{"compound": "O vacancy with added N near the amorphous HfO2/amorphous SiO2 interface", "system": "depth in a-HfO2 = 5.5 Å, relative to interface 1", "method": "HSE", "remark": "one site in one model; a metastable level; this method missed its lab check", "thermodynamic charge-state transition energy (+1/0) measured from the valence band top of amorphous HfO2 [eV]": 1.95}